Calculated properties

DFT (LDA) gives RbInSiO4 (P63) (remark: doubtful) a hole effective mass (harmonic mean over directions) of 4.206 m_e.
DFT (PBEsol) predicts that Ba2HfPbO6 (P4/mmm) (remark: doubtful) has a hole effective mass (harmonic mean over directions) of 0.834 m_e.
DFT (PBEsol) predicts that K2HfF6 (C2/c) (+2% (001) biaxial strain, out-of-plane dimension fixed) (remark: doubtful) has a hole effective mass (harmonic mean over directions) of 8.603 m_e.
PBE+SOC gives zinc-blende GaP a hole effective mass (harmonic mean over directions) of 0.201 m_e. As measured, it has a hole mass of 0.5 m_e (mean value).
TASK gives GaAlP2 (P-4m2) ((001) in-plane biaxial strain of +1%) a hole effective mass (harmonic mean over directions) of 0.312 m_e.
AM05 gives GaVC2 (R3m) (using the AlVC2 cell parameters) a hole effective mass (harmonic mean over directions) of 0.812 m_e.
r2SCAN+D3(BJ) predicts that W4SSe6Te (Cm) ((100) in-plane biaxial strain of -1.5%) has a hole effective mass (harmonic mean over directions) of 1.008 m_e, a strain energy of 7.162 meV/atom and an average in-plane stress (σ_xx + σ_yy)/2 (tensile > 0) of -3.694 GPa.
DFT (PBE) predicts that YSc2In2N5 (Immm) ((100) in-plane biaxial strain of -1%) (remark: doubtful) has a hole effective mass (harmonic mean over directions) of 0.608 m_e.
GLLB-SC gives kalsilite KAlSiO4 (P31c) ((0001) in-plane biaxial strain of -2%) (remark: doubtful) a hole effective mass (harmonic mean over directions) of 2.291 m_e.
RPBE predicts that NaSnP (P63mc) has a hole effective mass (harmonic mean over directions) of 0.435 m_e.
PBEsol+D3 gives Zn4GeSiO8 (I-4) (+2% strain along the [110] axis, no transverse cell relaxation) (remark: doubtful) a hole effective mass (harmonic mean over directions) of 3.785 m_e.
vdW-DF-C09 predicts that Sr2SnZrO6 (Amm2) (pressurized to 2 GPa) has a hole effective mass (harmonic mean over directions) of 1.335 m_e.
DFT (PBE) predicts that W4S7Se (Cm) has a hole effective mass (harmonic mean over directions) of 0.649 m_e.
PW91 gives HfZrO4 (Cmmm) a hole effective mass (harmonic mean over directions) of 2.041 m_e.
GLLB-SC predicts that InGaO3 (R3c) ((0001) in-plane biaxial strain of +3%) has a hole effective mass (harmonic mean over directions) of 2.052 m_e.
vdW-DF gives Li2ScBiS4 (C2/m) a hole effective mass (harmonic mean over directions) of 0.749 m_e.
DFT (r2SCAN) gives Cd2Zn4S3Te3 (Cm) (remark: doubtful) a hole effective mass (harmonic mean over directions) of 0.292 m_e.
DFT (r2SCAN) gives SnSrHf2O6 (P4/mmm) (remark: doubtful) a hole effective mass (harmonic mean over directions) of 1.655 m_e.
DFT (r2SCAN) gives Ge2SSe3 (C2) (+2.4% biaxial strain in the (001) plane, other dimensions held) (remark: doubtful) a hole effective mass (harmonic mean over directions) of 1.311 m_e.
rev-vdW-DF2 gives SnGeSeTe (Pmc21) ((100) in-plane biaxial strain of -1%) (remark: doubtful: the gap is so narrow that the bands may be inverted) a hole effective mass (harmonic mean over directions) of 0.165 m_e.
DFT (PBEsol) predicts that HfZrGe2O8 (Pmm2) (remark: doubtful) has a hole effective mass (harmonic mean over directions) of 1.562 m_e.
revTPSS gives Sr2IrVO6 (I4/m) (remark: doubtful: the gap is so narrow that the bands may be inverted) a hole effective mass (harmonic mean over directions) of 1.756 m_e.
DFT (r2SCAN) gives tetragonal Ruddlesden-Popper Sr3Hf2O7 ((001) in-plane biaxial strain of +1.6%) a hole effective mass (harmonic mean over directions) of 1.475 m_e and an average in-plane stress (σ_xx + σ_yy)/2 (tensile > 0) of 4.805 GPa.
DFT (r2SCAN) predicts that ZnHgS2 (R3m) has a hole effective mass (harmonic mean over directions) of 0.261 m_e.
DFT (PBEsol) predicts that SnC2O6 (C2) (+2.25% shear deformation between [001] and [010]) has a hole effective mass (harmonic mean over directions) of 2.048 m_e, a strain energy of 0.227 meV/atom and a tangential stress of 0.332 GPa.
DFT (PBEsol) predicts that ScAlN2 (Pna21) (remark: doubtful) has a hole effective mass (harmonic mean over directions) of 0.826 m_e.
DFT (PBE) gives Ba2ZrPbO6 (P4/mmm) (remark: doubtful) a hole effective mass (harmonic mean over directions) of 1.436 m_e.
LAK predicts that GeTiO4 (P312) (remark: doubtful) has a hole effective mass (harmonic mean over directions) of 2.563 m_e.
DFT (PBEsol) gives Cs2Pb2Br3I3 (Pmmm) (pressurized to 1 GPa) a hole effective mass (harmonic mean over directions) of 0.097 m_e.
AM05 predicts that ScTaO4 (I-4m2) (uniaxially strained by +1.5% along [100]) has a hole effective mass (harmonic mean over directions) of 2.113 m_e, a strain energy of 2.879 meV/atom and a longitudinal stress in uniaxial tension (+) or compression (−) of 4.658 GPa.
DFT (r2SCAN) predicts that HfZr2TiO8 (P2) (+0.75% shear deformation between [010] and [001]) (remark: doubtful) has a hole effective mass (harmonic mean over directions) of 3.034 m_e.
DFT (PBE) gives In2GeSiO7 (Cm) ((001) in-plane biaxial strain of +3.6%) (remark: doubtful) a hole effective mass (harmonic mean over directions) of 6.438 m_e.